DFT-r2SCAN gives Hg₄OTe₃ (P3m1) (remark: without LO-TO splitting) a highest phonon wavenumber at q = 0 (without LO–TO splitting) of 404 cm⁻¹.
DFT-r2SCAN gives GaAl3N4 (P3m1) (at 15 GPa) (remark: without LO-TO splitting) a highest phonon wavenumber at q = 0 (without LO–TO splitting) of 892 cm⁻¹.